DFT results

When tetragonal CuIn2AsS2 in I-4m2, tetragonal is calculated with r2SCAN meta-GGA, the crystallographic density Dx is 5.08 g/cc, the signed distance to the hull of all other phases (positive above) is 34 meV atom⁻¹ and the cohesive energy per atom is 3.43 eV per atom.
When hexagonal TiTaC2 in P63/mmc, hexagonal is calculated with r2SCAN meta-GGA, the crystallographic density Dx is 9.88 g/cc, the signed distance to the hull of all other phases (positive above) is 103 meV atom⁻¹, the cohesive energy per atom is 7.77 eV per atom and the electronic density of states at the Fermi level N(EF) is 0.45 per eV per atom.
When cubic Sc7TiN8 in Fm-3m, cubic is calculated with r2SCAN meta-GGA, the crystallographic density Dx is 4.46 g/cc, the signed distance to the hull of all other phases (positive above) is 1 meV atom⁻¹, the cohesive energy per atom is 6.59 eV per atom and the electronic density of states at the Fermi level N(EF) is 0.12 per eV per atom.
We ran r2SCAN meta-GGA on hexagonal Ni3Ga2Ge in P6/mmm, hexagonal and found that its crystallographic density Dx is 7.74 g/cc, its signed distance to the hull of all other phases (positive above) is 39 meV atom⁻¹, its cohesive energy per atom is 4.22 eV per atom and its electronic density of states at the Fermi level N(EF) is 0.53 per eV per atom.
We ran HSE06+D3 on monoclinic BaGeAs2 in C2/c, monoclinic and found that its crystallographic density Dx is 5.77 g/cc and its signed distance to the hull of all other phases (positive above) is 98 meV atom⁻¹.
We ran DFT (PBEsol) on monoclinic Ti4Ag9C3 in P2/m, monoclinic and found that its crystallographic density Dx is 8.58 g/cc, its signed distance to the hull of all other phases (positive above) is 30 meV atom⁻¹ and its electronic density of states at the Fermi level N(EF) is 0.32 per eV per atom.
We ran r2SCAN meta-GGA on monoclinic Sr2Al2TaNbO10 in P2/c, monoclinic and found that its crystallographic density Dx is 5.18 g/cc and its cohesive energy per atom is 6.62 eV per atom.
When tetragonal CsCdP in I41/acd, tetragonal is calculated with r²SCAN+rVV10, the crystallographic density Dx is 4.53 g/cc, the signed distance to the hull of all other phases (positive above) is 47 meV atom⁻¹ and the cohesive energy per atom is 2.33 eV per atom.